Calculated properties

r2SCAN+rVV10 run on hydroxylated α-phase Al2O3(0001) at 15.3 bridging OH per nm², reaction O-H* + LaCp3 → O-La(C5H5)2* + CpH (first ligand exchange), calculated in a cell of 1.37 square nanometers finished: ZPE(TS) − ZPE(adsorbed reactants) = -0.14 eV, ZPE contribution to the barrier height measured from the separated reactants = -0.15 eV, ΔE_ZPE of reaction, separated products minus separated reactants = -0.05 eV
r2SCAN+rVV10 run on clean 2×1-reconstructed Si(001), reaction SiHCl3(g) → SiCl3* + H* (dissociative adsorption) at facing atoms of two dimer rows (bare Si and bare Si), calculated in a cell of 2.36 square nanometers (remark: a bare dimer is flat rather than buckled in some state) finished: ZPE(TS) − ZPE(adsorbed reactants) = -0.06 eV, ZPE contribution to the barrier height measured from the separated reactants = -0.05 eV, ΔZPE of adsorption prior to reaction = 0.00 eV, zero-point correction to the overall reaction energy from separated reactants to product = 0.02 eV
r2SCAN+rVV10 run on α-quartz SiO2(0001), fully dehydroxylated, Si–O–Si bridged, etch step (*O)3SiF + HF(g) + HF(g) → (*O)2SiF2 + *OH + HF(g) (HF breaking the Si-O back bond, with a second HF as the proton's relay; once the site has reacted with 1 HF), computational cell spanning 1.44 nm² in the surface plane finished: change in zero-point energy from the adsorbed reactant to the transition state = -0.09 eV, zero-point vibrational energy (ZPVE) contribution to the transition state energy relative to isolated reactants = 0.07 eV, zero-point correction ΔE_ZPE to the adsorption energy of the co-adsorbed reactant pair = 0.16 eV, zero-point vibrational energy (ZPVE) correction to the reaction energy, with reactants and products at infinite separation = 0.08 eV
r2SCAN+rVV10 run on otherwise uncovered (110) surface of InSb, reaction Cl* + H* → HCl(g) (recombinative desorption) at two bonded surface atoms (In-Cl and Sb-H), cell cross-section 1.80 nm² parallel to the surface finished: ZPE contribution to the activation energy = -0.09 eV, zero-point energy correction to the reaction energy to the separated products = -0.02 eV
r2SCAN+rVV10 run on H-terminated Ge(111) (one H per surface Ge atom), etch step (*Ge)GeH2Cl → *GeH + GeHCl(g) (GeHCl leaving), computational cell spanning 1.25 nm² in the surface plane (remark: the saddle covers only part of the step) finished: zero-point vibrational energy correction to the barrier = -0.08 eV
r2SCAN+rVV10 run on H-covered 3C-SiC(001)-2×1, reaction Al(CH3)3(g) + H* → Al(CH3)2* + CH4(g) (exchange with a surface group; the two bonds swap partners) at a surface Si atom, 1.52 nm² cell finished: difference in zero-point energy between the transition state and the adsorbed state = -0.04 eV, zero-point vibrational energy (ZPVE) correction to the TS energy, relative to the separated reactants = -0.03 eV, zero-point vibrational energy (ZPVE) correction to the adsorption energy of the reactant before it reacts = 0.00 eV, ZPE contribution to the overall reaction energy, with reactants and products both at infinite separation = 0.04 eV
r2SCAN+rVV10 run on hydroxylated β-Ga2O3(010) with 5.8 terminal OH nm⁻² plus 5.8 bridging OH nm⁻², reaction O-H* + Sn(NMe2)4 → O-Sn(NMe2)3* + HNMe2 (first ligand exchange), calculated in a cell of 1.37 square nanometers finished: ZPE(TS) − ZPE(adsorbed reactants) = -0.08 eV, ZPE contribution to the barrier height measured from the separated reactants = -0.06 eV, ΔZPE of adsorption prior to reaction = 0.02 eV, ΔE_ZPE of reaction, separated products minus separated reactants = 0.01 eV
r2SCAN+rVV10 run on (100) surface of Si0.5Ge0.5 in the 2×1 reconstruction with one H at each end of every dimer, etch step (*Ge)2(*SiH)Ge• + SF6(g) → (*Ge)2(*SiH)GeF + SF5(g) (the dangling bond taking F from SF6), computational cell spanning 1.22 nm² in the surface plane (remark: one random arrangement of the alloy) finished: change in zero-point energy from the adsorbed reactant to the transition state = -0.10 eV, zero-point vibrational energy (ZPVE) contribution to the transition state energy relative to isolated reactants = -0.10 eV, zero-point vibrational energy (ZPVE) correction to the pre-reaction adsorption energy = 0.01 eV, zero-point vibrational energy (ZPVE) correction to the reaction energy, with reactants and products at infinite separation = -0.10 eV
r2SCAN+rVV10 run on bare GaAs(111)B surface in its (2×2) phase, reaction Si2H6(g) → SiH3* + SiH3* (dissociative adsorption) at two atoms of one trimer (bare As and bare As), cell cross-section 1.66 nm² parallel to the surface finished: difference in zero-point energy between the transition state and the adsorbed state = -0.03 eV, zero-point vibrational energy (ZPVE) correction to the TS energy, relative to the separated reactants = 0.00 eV, zero-point vibrational energy (ZPVE) correction to the adsorption energy of the reactant before it reacts = 0.03 eV, zero-point vibrational contribution to the energy of reaction, with the separated reactants as the zero of energy and the product as the final state = 0.04 eV
r2SCAN+rVV10 run on pristine tetragonal SrTiO3(001) with TiO2 termination, etch step *TiCl + HCl(g) → *TiCl-Cl + H (on 1 O) (HCl splitting its H-Cl bond; once the site has reacted with 1 HCl), simulation cell with a 1.21 nm² cross-section parallel to the surface (remark: the saddle covers only a later part of the step; the saddle may be that of another motion) finished: ZPVE correction to the activation barrier from the adsorbed state = 0.02 eV, ZPE correction to ETS (referenced to separated reactants) = 0.04 eV
r2SCAN+rVV10 run on amorphous Si3N4 surface terminated with 4.3 NH2 and 4.3 NH per nm², etch step (*N)SiF3 + HF(g) + H2O(g) → *NH + H2O(g) + SiF4(g) (HF breaking the last Si-N back bond, with H2O as the proton's relay; once the site has reacted with 2 HF), reaction site: Si, initial bonds to F: 1.58, 1.58 and 1.58 Å, to N: 1.67 Å, bond broken: 1.67 Å, cell area: 1.16 nm² (remark: a proton is already shared or passed in the adsorbed state; one patch of a glass that a learned potential made; one site of one small amorphous model; the surface is metastable, as it has a lower form) finished: change in zero-point energy from the adsorbed reactant to the transition state = -0.02 eV, zero-point correction ΔE_ZPE to the adsorption energy of the co-adsorbed reactant pair = 0.14 eV
r2SCAN+rVV10 run on adsorbate-free zinc-blende ZnS(110) surface, etch step COF2(g) → COF (on 1 S) + F (on 1 Zn) (COF2 breaking its C-F bond), simulation cell with a 1.22 nm² cross-section parallel to the surface finished: ZPVE correction to the activation barrier from the adsorbed state = -0.05 eV, ZPE correction to ETS (referenced to separated reactants) = -0.02 eV, ΔZPE_ads (before reaction) = 0.03 eV, difference in zero-point vibrational energy between the product and the separated reactants = -0.02 eV
r2SCAN+rVV10 run on InAs(110) at zero adsorbate coverage, etch step *AsH2 + *AsH → *As + AsH3(g) (AsH3 forming from AsH2 and a neighbouring AsH; once the site has reacted with 3 HBr), simulation cell with a 1.57 nm² cross-section parallel to the surface (remark: the initial surface may have a lower form) finished: zero-point-energy contribution to the activation barrier = -0.12 eV, zero-point correction to the reaction energy to the separated products = -0.04 eV
r2SCAN+rVV10 run on hydroxylated anatase TiO2(001) with 4.7 terminal OH/nm², reaction O-H* + TiF4 → O-TiF3* + HF (first ligand exchange), cell cross-section 1.28 nm² parallel to the surface (remark: the saddle covers only part of the step) finished: difference in zero-point energy between the transition state and the adsorbed state = -0.09 eV, zero-point vibrational energy (ZPVE) correction to the TS energy, relative to the separated reactants = -0.03 eV
r2SCAN+rVV10 run on clean InN(10-10), reaction NH2N(CH3)2(g) → NH2* + N(CH3)2* (dissociative adsorption; NH2 goes to the In atom and N(CH3)2 to the N atom) at two bonded surface atoms (bare In and bare N), 1.61 nm² cell (remark: a carrier lies partly on the slab's underside) finished: difference in zero-point energy between the transition state and the adsorbed state = -0.06 eV, zero-point vibrational energy (ZPVE) correction to the TS energy, relative to the separated reactants = 0.03 eV, zero-point vibrational energy (ZPVE) correction to the adsorption energy of the reactant before it reacts = 0.09 eV, zero-point vibrational contribution to the energy of reaction, with the separated reactants as the zero of energy and the product as the final state = 0.00 eV
r2SCAN+rVV10 run on pristine Pt(111) surface, reaction W(CO)6 → W(CO)5* + CO* (dissociative adsorption), cell cross-section 1.07 nm² parallel to the surface (remark: its electronic state is in doubt) finished: difference in zero-point energy between the transition state and the adsorbed state = -0.01 eV, zero-point vibrational energy (ZPVE) correction to the TS energy, relative to the separated reactants = -0.01 eV, zero-point vibrational energy (ZPVE) correction to the adsorption energy of the reactant before it reacts = 0.00 eV, zero-point vibrational contribution to the energy of reaction, with the separated reactants as the zero of energy and the product as the final state = -0.04 eV
r2SCAN+rVV10 run on GaP(110) slab, otherwise clean, reaction CH3* + H* → CH4(g) (recombinative desorption) at two top atoms that face each other across a trough (Ga-CH3 and P-H), calculated in a cell of 1.25 square nanometers finished: ΔZPE of the activation barrier = -0.07 eV, zero-point correction to the reaction energy to the separated products = 0.03 eV
r2SCAN+rVV10 run on hydroxylated monoclinic HfO2(001), with 7.6 bridging OH per nm², reaction O-H* + O-AlMe(OiPr)* → (O)2Al(OiPr)* + CH4 (later ligand exchange; following O-H* + AlMe2(OiPr) → O-AlMe(OiPr)* + CH4; the grafted Al is bonded to two O and one OH of the surface), calculated in a cell of 1.06 square nanometers finished: ΔZPE of the activation barrier = -0.11 eV, zero-point correction to the reaction energy to the separated products = -0.03 eV
r2SCAN+rVV10 run on amorphous-state AlOF, ligand transfer F* + AlCl2(CH3) → Cl* + AlFCl(CH3), which hands Cl to a top Al atom (originally bonded to 4 F and 2 O), simulation cell with a 1.39 nm² cross-section parallel to the surface (remark: one site of one small amorphous model; the starting site has a lower form) finished: ZPVE correction to the activation barrier from the adsorbed state = 0.01 eV, ZPE correction to ETS (referenced to separated reactants) = 0.06 eV, ΔZPE_ads (before reaction) = 0.05 eV, ZPE(separated products) − ZPE(separated reactants) = -0.01 eV
r2SCAN+rVV10 run on diamond(111) surface, elsewhere covered by H, reaction PH2* → PH* + H* (decomposition of an adsorbed fragment; the group's H moves to a surface C atom that is two bonds from its site) at two neighbouring top atoms (C-PH2 and bare C), calculated in a cell of 0.88 square nanometers finished: ΔZPE of the activation barrier = -0.07 eV, zero-point correction to the reaction energy = 0.07 eV
r2SCAN+rVV10 run on (001) facet of SnF4, ligand transfer F* + GeCl4 → Cl* + GeFCl3, which hands Cl to a top Sn atom (originally bonded to 6 F), simulation cell with a 1.65 nm² cross-section parallel to the surface finished: ZPVE correction to the activation barrier from the adsorbed state = 0.00 eV, ZPE correction to ETS (referenced to separated reactants) = 0.02 eV, ΔZPE_ads (before reaction) = 0.02 eV, ZPE(separated products) − ZPE(separated reactants) = 0.00 eV
r2SCAN+rVV10 run on pristine Cu(110) surface, reaction SiH2Cl2 → SiH2Cl* + Cl* (dissociative adsorption), cell cross-section 1.08 nm² parallel to the surface finished: difference in zero-point energy between the transition state and the adsorbed state = -0.02 eV, zero-point vibrational energy (ZPVE) correction to the TS energy, relative to the separated reactants = -0.06 eV, zero-point vibrational energy (ZPVE) correction to the adsorption energy of the reactant before it reacts = -0.04 eV
r2SCAN+rVV10 run on GaN(0001) with co-adsorbed H on surrounding sites, reaction N2H4(g) + C2H5* → N2H3* + C2H6(g) (exchange with a surface group; the molecule's H atom bonds to the surface group's C atom, and the rest of the molecule stays on the surface) at a surface Ga atom, fractional H surface coverage 0.75, Ga-H at a neighbouring site, slab supercell with 1.05 nm² surface area per side finished: difference in zero-point energy between the transition state and the adsorbed state = -0.15 eV, zero-point vibrational energy (ZPVE) correction to the TS energy, relative to the separated reactants = -0.04 eV, zero-point vibrational energy (ZPVE) correction to the adsorption energy of the reactant before it reacts = 0.11 eV, ZPE contribution to the overall reaction energy, with reactants and products both at infinite separation = 0.02 eV
r2SCAN+rVV10 run on NiO(100) at zero adsorbate coverage, etch step CF3I(g) → CF3 (near the surface, with no covalent bond to it) + I (on 2 Ni) (CF3I breaking its C-I bond), simulation cell with a 1.38 nm² cross-section parallel to the surface (remark: a structure isn't fully relaxed; no Hubbard U) finished: ZPVE correction to the activation barrier from the adsorbed state = -0.04 eV, ZPE correction to ETS (referenced to separated reactants) = -0.02 eV
r2SCAN+rVV10 run on (10-14) facet of NiCl2, ligand transfer Cl* + BBr3 → Br* + BClBr2, which hands Br to a top Ni atom (originally bonded to 5 Cl), simulation cell with a 1.44 nm² cross-section parallel to the surface (remark: the saddle may be that of another motion) finished: ZPVE correction to the activation barrier from the adsorbed state = -0.01 eV, ZPE correction to ETS (referenced to separated reactants) = 0.01 eV
r2SCAN+rVV10 run on (100) facet of LiF, ligand transfer F* + SiF3Cl → Cl* + SiF4, which hands Cl to a top Li atom (originally bonded to 5 F), simulation cell with a 1.18 nm² cross-section parallel to the surface finished: ZPVE correction to the activation barrier from the adsorbed state = 0.01 eV, ZPE correction to ETS (referenced to separated reactants) = 0.00 eV, ΔZPE_ads (before reaction) = -0.01 eV, ZPE(separated products) − ZPE(separated reactants) = 0.02 eV
r2SCAN+rVV10 run on bare InP(110), reaction Ti(NMe2)4 → Ti(NMe2)3* + NMe2* (dissociative adsorption), 1.47 nm² cell (remark: the saddle covers only a later part of the step; the saddle may be that of another motion) finished: difference in zero-point energy between the transition state and the adsorbed state = 0.00 eV, zero-point vibrational energy (ZPVE) correction to the TS energy, relative to the separated reactants = 0.02 eV
r2SCAN+rVV10 run on hydroxylated wurtzite ZnO(0001), OH_br density = 5.6 nm⁻² (br = bridging), reaction O-SnMe(NMe2)2* + H2O → O-SnMe(NMe2)(OH)* + HNMe2 (co-reactant's ligand exchange; following O-H* + SnMe(NMe2)3 → O-SnMe(NMe2)2* + HNMe2; the grafted Sn is bonded to one O and one OH of the surface), cell cross-section 1.08 nm² parallel to the surface (remark: the polar slab has an unscreened field; the reference surface relaxed to a lower form; the surface rearranged as it relaxed) finished: zero-point vibrational energy correction to Ea, relative to an intermediate = -0.07 eV, zero-point vibrational energy (ZPVE) correction to the TS energy, relative to the separated reactants = 0.12 eV, zero-point vibrational energy (ZPVE) correction to the adsorption energy of the reactant before it reacts = 0.13 eV, ZPE contribution to the overall reaction energy, with reactants and products both at infinite separation = 0.16 eV
r2SCAN+rVV10 run on amorphous HfOF2, ligand transfer F* + HCl → Cl* + HF, which hands Cl to a top Hf atom (originally bonded to 6 F), 1.39 nm² cell (remark: one site of one small amorphous model) finished: ZPVE correction to the activation barrier from the adsorbed state = -0.05 eV, ZPE correction to ETS (referenced to separated reactants) = 0.01 eV, ΔZPE_ads (before reaction) = 0.06 eV, ZPE(separated products) − ZPE(separated reactants) = 0.05 eV
r2SCAN+rVV10 run on TiN(100) at zero adsorbate coverage, etch step CF4(g) → CF3 (on 2 Ti) + F (on 1 Ti) (CF4 breaking its C-F bond), simulation cell with a 1.16 nm² cross-section parallel to the surface finished: ZPVE correction to the activation barrier from the adsorbed state = -0.08 eV, ZPE correction to ETS (referenced to separated reactants) = -0.07 eV, ΔZPE_ads (before reaction) = 0.02 eV, difference in zero-point vibrational energy between the product and the separated reactants = -0.08 eV
r2SCAN+rVV10 run on β-ZrF4(100), ligand transfer F* + HBr → Br* + HF, which hands Br to a top Zr atom (originally bonded to 6 F), 1.54 nm² cell finished: ZPVE correction to the activation barrier from the adsorbed state = -0.05 eV, ZPE correction to ETS (referenced to separated reactants) = 0.01 eV, ΔZPE_ads (before reaction) = 0.06 eV, ZPE(separated products) − ZPE(separated reactants) = 0.06 eV
r2SCAN+rVV10 run on H-covered AlN(0001), reaction N2H4(g) + H* → N2H3* + H2(g) (exchange with a surface group; the molecule's H atom bonds to the surface group's H atom, and the rest of the molecule stays on the surface) at a surface Al atom, 3/4 of top-layer atoms capped by H, 1.00 nm² supercell finished: ZPE(TS) − ZPE(adsorbed reactants) = -0.11 eV, ZPE contribution to the barrier height measured from the separated reactants = 0.02 eV